Simulation summary

Calculations on the Mg-Ga compound Mg$_{13}$Ga$_{3}$ (space group Amm2, #38) with DFT (r2SCAN) yield a real part of the relative permittivity at 633 nm of -33 and an imaginary part of the relative permittivity at 633 nm of 17.